DFT results

SiGe (space group Cm) by GW (G0W0 from PBE) (remark: doubtful: the step to a band edge, which was taken from another method's bands, may not hold here) -> calculated minimum direct band gap 0.863 eV